Simulation summary

With SevenNet-l3i5 (machine-learned potential), we obtain for YCd4SbO4 (P4/mmm) a G_VRH of 21.33 GPa, a Hill Young's modulus E_H of 58.09 GPa, an elastic constant C11 of 118.3 GPa, an elastic constant C12 of 68.96 GPa, an elastic constant C13 of 45.50 GPa and an elastic constant C33 of 87.99 GPa.

Calculations on hexagonal diamond (C) with GGA-PBEsol yield a G_VRH of 532.8 GPa, a Hill Young's modulus E_H of 1147 GPa, an elastic constant C11 of 1217 GPa, an elastic constant C12 of 108.0 GPa and an elastic constant C13 of 19.05 GPa. When C (diamond, Fd-3m) is measured, the shear modulus is 536 GPa (isotropic-solid value) and the Young's modulus is 1200 GPa (natural diamond).

Calculations on PdIrGeSi (Pm, monoclinic) with SevenNet-0 (machine-learned potential) yield a G_VRH of 30.01 GPa and a Hill Young's modulus E_H of 84.01 GPa.

Calculations on ScBiAl2O6 (R3) with PET-OMat-S (machine-learned potential) yield a G_VRH of 89.49 GPa, a Hill Young's modulus E_H of 226.1 GPa, an elastic constant C11 of 330.6 GPa, an elastic constant C12 of 136.9 GPa, an elastic constant C13 of 72.82 GPa and an elastic constant C33 of 241.7 GPa.

Calculations on titanium molybdenum nitride (TiMoN2) (P-6, hexagonal) with PET-OMat-S (machine-learned potential) yield a G_VRH of 138.8 GPa, a Hill Young's modulus E_H of 356.6 GPa, an elastic constant C11 of 441.1 GPa, an elastic constant C12 of 213.4 GPa, an elastic constant C13 of 148.2 GPa and an elastic constant C33 of 589.1 GPa.

With MACE-MPA-0 (machine-learned potential), we obtain for NaAgTaNbO6 (R3, rhombohedral) a G_VRH of 28.90 GPa, a Hill Young's modulus E_H of 77.10 GPa, an elastic constant C11 of 182.2 GPa, an elastic constant C12 of 98.09 GPa, an elastic constant C13 of 35.91 GPa and an elastic constant C33 of 81.21 GPa.

With PET-MAD-S 1.6 (machine-learned potential), we obtain for Sc2AlN3 (P-3m1) a G_VRH of 163.8 GPa, a Hill Young's modulus E_H of 391.5 GPa, an elastic constant C11 of 445.0 GPa, an elastic constant C12 of 111.8 GPa, an elastic constant C13 of 82.41 GPa and an elastic constant C33 of 483.9 GPa.

With EAM (force field), we obtain for CoPt intermetallic (Pm-3m, cubic) (remark: doubtful: the cell is unstable against strain in DFT) a G_VRH of 40.94 GPa, a Hill Young's modulus E_H of 116.0 GPa, an elastic constant C11 of 245.6 GPa, an elastic constant C12 of 226.7 GPa, an elastic constant C44 of 95.85 GPa and a Poisson's ratio (Hill) of 0.417. In experiments on CoPt (phase not stated), the Young's modulus is 196.13 GPa (tempered after quenching, partly ordered).

With MACE-MPA-0 (machine-learned potential), we obtain for magnesium zinc oxide (Mg4Zn3O7) (R-3m, rhombohedral) (R-3m site ordering, fraction of unlike pairs = 43%) a G_VRH of 79.77 GPa, a Hill Young's modulus E_H of 205.2 GPa, an energy per atom referenced to the R3m atomic arrangement of -1.572 meV atom⁻¹, a Poisson's ratio (Hill) of 0.286, a longitudinal sound velocity v_l (polycrystalline) of 7.390 km/s and a polycrystalline transverse sound velocity of 4.047 km/s.

Calculations on PtTa4C4Sn (P3m1) with MACE-MPA-0 (machine-learned potential) yield a G_VRH of 10.94 GPa, a Hill Young's modulus E_H of 31.88 GPa, an elastic constant C11 of 157.4 GPa, an elastic constant C12 of 131.6 GPa, an elastic constant C13 of 90.64 GPa and an elastic constant C33 of 173.8 GPa.

With PET-MAD-S 1.6 (machine-learned potential), we obtain for In4AsN3 (P-43m) a G_VRH of 41.38 GPa, a Hill Young's modulus E_H of 109.8 GPa, an elastic constant C11 of 140.3 GPa, an elastic constant C12 of 88.20 GPa, an elastic constant C44 of 56.43 GPa and a Poisson's ratio (Hill) of 0.327.

Calculations on NbFeSb half-Heusler with PBE+U yield a G_VRH of 78.83 GPa, a Hill Young's modulus E_H of 204.4 GPa, an elastic constant C11 of 316.8 GPa, an elastic constant C12 of 92.78 GPa and an elastic constant C44 of 62.12 GPa.

With SevenNet-0 (machine-learned potential), we obtain for NiAuPd2In2 intermetallic (P3m1, trigonal) a G_VRH of 11.57 GPa, a Hill Young's modulus E_H of 33.68 GPa, an elastic constant C11 of 153.9 GPa, an elastic constant C12 of 125.5 GPa, an elastic constant C13 of 98.16 GPa and an elastic constant C33 of 182.2 GPa.

Calculations on gallium nitride (GaN) (P-6m2, hexagonal) with DFT-LDA yield a G_VRH of 48.26 GPa, a Hill Young's modulus E_H of 125.5 GPa, an elastic constant C11 of 442.1 GPa, an elastic constant C12 of 256.0 GPa and an elastic constant C13 of 28.30 GPa. Experiment gives GaN (P63mc) a Young's modulus of 308 GPa (single crystal). Experiment gives GaN (hexagonal, P63mc) a shear modulus of 121 GPa (Voigt average of measured single-crystal stiffnesses).

With SevenNet-l3i5+D3(BJ) (machine-learned potential), we obtain for Sc4GeO8 (C2/m, monoclinic) a G_VRH of 50.86 GPa, a Hill Young's modulus E_H of 134.3 GPa, a Poisson's ratio (Hill) of 0.320, a longitudinal sound velocity v_l (polycrystalline) of 6.900 km/s, a polycrystalline transverse sound velocity of 3.551 km/s and a θ_D^el of 516.5 K.

With PET-OMat-S (machine-learned potential), we obtain for Ti2PtAg intermetallic (P4/mmm, tetragonal) a G_VRH of 54.75 GPa, a Hill Young's modulus E_H of 144.6 GPa, an elastic constant C11 of 210.9 GPa, an elastic constant C12 of 90.64 GPa, an elastic constant C13 of 104.7 GPa and an elastic constant C33 of 189.0 GPa.

Calculations on 2H-SnS2 (P-3m1) with optB88-vdW yield a G_VRH of 22.27 GPa, a Hill Young's modulus E_H of 55.68 GPa, an elastic constant C11 of 117.3 GPa, an elastic constant C12 of 31.68 GPa and an elastic constant C13 of 17.62 GPa.

With PET-OMat-S (machine-learned potential), we obtain for ruthenium nickel silicide (RuNi3Si8) (Cmmm, orthorhombic) a G_VRH of 38.94 GPa and a Hill Young's modulus E_H of 108.0 GPa.

With GGA-PBE, we obtain for B1 InN a G_VRH of 92.88 GPa, a Hill Young's modulus E_H of 232.1 GPa, an elastic constant C11 of 245.2 GPa, an elastic constant C12 of 109.2 GPa and an elastic constant C44 of 114.4 GPa.

With DFT-LDA, we obtain for ordered HgS0.25Se0.75 (Cm, monoclinic) (remark: doubtful) a G_VRH of 14.46 GPa, a Hill Young's modulus E_H of 40.07 GPa, a Poisson's ratio (Hill) of 0.385, a longitudinal sound velocity v_l (polycrystalline) of 3.083 km/s, a polycrystalline transverse sound velocity of 1.332 km/s and a θ_D^el of 148.8 K.

Calculations on Ba2ZnSeO6 (Fm-3m, cubic) with GGA-PBE (remark: doubtful) yield a G_VRH of 37.39 GPa, a Hill Young's modulus E_H of 101.2 GPa, an elastic constant C11 of 126.8 GPa, an elastic constant C12 of 109.4 GPa, an elastic constant C44 of 87.15 GPa and a Poisson's ratio (Hill) of 0.353.

Calculations on HfWRu2 intermetallic (Pmmm, orthorhombic) with SevenNet-l3i5 (machine-learned potential) yield a G_VRH of 21.15 GPa, a Hill Young's modulus E_H of 61.37 GPa, a Poisson's ratio (Hill) of 0.451, a longitudinal sound velocity v_l (polycrystalline) of 4.050 km/s, a polycrystalline transverse sound velocity of 1.215 km/s and a θ_D^el of 162.4 K.

With MACE-MPA-0 (machine-learned potential), we obtain for zirconium titanium telluride (Zr6TiTe2) (P-62m, hexagonal) a G_VRH of 40.75 GPa, a Hill Young's modulus E_H of 108.5 GPa, an elastic constant C11 of 152.9 GPa, an elastic constant C12 of 83.47 GPa, an elastic constant C13 of 87.59 GPa and an elastic constant C33 of 144.3 GPa.

Calculations on In2GaAs3 (P3m1) with PET-OMat-S (machine-learned potential) yield a G_VRH of 27.47 GPa, a Hill Young's modulus E_H of 69.97 GPa, an elastic constant C11 of 92.26 GPa, an elastic constant C12 of 33.41 GPa, an elastic constant C13 of 27.74 GPa and an elastic constant C33 of 101.5 GPa.